r2SCAN run on Pb2ZrTiO6 in Pmm2 (remark: doubtful) finished: electron effective mass = 1.25 mₑ